DFT results

| compound | space group | system | method | result | measured |
|---|---|---|---|---|---|
| tetragonal Nb2RuPt intermetallic | P4/mmm | neutral Ru-on-Nb antisite defect, 32-site supercell | r2SCAN | average outward displacement of the defect's nearest neighbors -0.079 angstrom; largest displacement magnitude among host-lattice atoms 0.209 angstrom | - |
| ZrN | P63/mmc | - | r2SCAN | mean density of states in a window of roughly ±0.2 eV centred on EF 0.252 states/eV per atom | - |
| pyrite-type ruthenium disulfide | - | - | r2SCAN | lattice constant a 5.631 angstrom | a = 5.609 Å (pyrite) |
| orthorhombic In2AlAs3 (indium aluminum arsenide) | Imm2 | (010) surface, film thickness 12.6 Å | HSE06@PBE | valence band maximum below the vacuum level 5.30 eV | - |